First-principles data

compound, symmetry, system, method, remark, surface formation energy [J/m^2]
monoclinic Ta₃Ge₅Si (0 0 1), "C2, #5", 13.4 Å film, DFT-r2SCAN, doubtful: it includes the strain energy of another functional's geometry, 1.82